Crystal & Symmetry & System & Method & Remark & Result \\
\hline
NbMoN(1 0 0) surface & P4/nmm & 10.8 Å thick film & r²SCAN & - & near-Fermi-level density of states (DOS, window half-width ≈ 0.2 eV) 0.481 states/eV per atom \\
TiPtSi & Pnma & neutral Pt-site vacancy, 24-atom cell, chemical potentials of the pure elements & GGA-PBEsol & - & defect formation enthalpy ΔHf 3.00 eV \\
Cs2SrSn2Se4 & C2/m & - & PBEsol+D3(BJ) & doubtful: it includes the strain energy of another functional's geometry & ΔHf -1.23 eV per atom \\
In2Ga3Al3Sb8 & P1 & Te substituting for Sb (site 6 of 8), 1 in 16 & GGA-PBEsol & doubtful & energy of substitution 0.09 eV \\
V3Mo5N8 & P-3m1 & substitutional Cl impurity at the N site (next to 3 Mo and 3 V), site fraction 1/16 & r2SCAN+D3(BJ)-ATM & - & energy of substitution 2.64 eV \\
MgFeCr4O8 & Imm2 & neutral H in an interstitial position, 28 atoms per supercell & GGA-PBEsol & - & near-Fermi-level density of states (DOS, window half-width ≈ 0.4 eV) 0.226 states/eV per atom; spin polarisation in the vicinity of the Fermi level -93.44 %; total spin magnetic moment of the cell 7 Bohr magnetons; largest on-site spin moment 3.089 Bohr magnetons \\
Co2Pt3Ni & P-3 & neutral Ni vacancy, 36-atom cell, from the pure elements & r²SCAN & doubtful: it includes the strain energy of another functional's geometry & defect formation enthalpy ΔHf 1.20 eV \\
MgNi5 & Cmmm & (100) surface, 10.7 Å film & r2SCAN+rVV10 & - & electron work function 4.48 eV \\
Pt5In & - & (010) film, about 8 Å thick ({110} on the underlying cubic axes), with Rh for the outermost Pt & r²SCAN & doubtful & electron work function 4.36 eV \\
CoAl6 & P-1 & - & r²SCAN & - & a 2.715 Å; b lattice parameter 5.343 Å; cell length c 7.694 Å; ρ_calc 3.492 g/cc; mean distance to the closest neighbouring atom 2.517 Å; mean Co–neighbor distance (10 nearest neighbors) 2.495 Å \\
CoPt(0 0 1) surface & P4/nmm & 7.2 Å thick film & LDA & - & electron work function 5.63 eV \\
RbKSe5 & Cm & - & r²SCAN & - & a 10.81 Å; b lattice parameter 8.454 Å; cell length c 5.185 Å \\
K2LiScCl6 & I4/m & (100) surface, 13.8 Å film & HSE & - & surface energy 0.25 J/m2 \\
CrAlF6 & R-3 & - & HLE16 & - & average electron effective mass 3.01 mₑ \\
ordered ZnS0.75Te0.25 & R3m & neutral Zn-site vacancy (site 4 of 4), 32 atoms per supercell & LDA & doubtful & total spin magnetic moment of the cell 0.000 Bohr magnetons \\
ZrAu2Al & Fm-3m & - & r2SCAN+SOC & - & ΔHf -0.61 eV per atom \\
CaYPt4In2(11-20) surface & P-6m2 & 4.5 Å thick film & r²SCAN & - & electron work function 3.85 eV \\
BiSO(1 0 0) surface & I4/mmm & 3.9 Å thick film & r2SCAN+D3(BJ)-ATM & - & calculated band gap 2.05 eV \\
Hf6C3N2O(1 0 0) surface & C2/m & 20.5 Å thick film & r2SCAN+rVV10 & - & electron work function 2.44 eV \\
Zr2Ti2NbN5 & R3m & neutral Nb-on-Zr antisite (site 2 of 2), 40-atom cell, chemical potentials of the pure elements & mBEEF & doubtful: it includes the strain energy of another functional's geometry & defect formation enthalpy ΔHf 1.32 eV \\
r-BN & R3m & neutral B interstitial, 50-atom cell & LDA & - & total spin magnetic moment of the cell 1 Bohr magnetons; largest on-site spin moment 0.226 Bohr magnetons \\
Sc5GeS5 & C2/m & Se substituting for S (site 2 of 3), 1 in 20 & GGA-PBEsol & - & near-Fermi-level density of states (DOS, window half-width ≈ 0.4 eV) 0.218 states/eV per atom \\
MgHN(1 1 0) surface & Ama2 & 8.8 Å thick film & WC & - & ionization energy 4.58 eV \\
Hf3Zn2(1 0 1) surface & P4/mmm & 12.7 Å thick film & optPBE-vdW & doubtful: it includes the strain energy of another functional's geometry & surface energy 1.88 J/m2 \\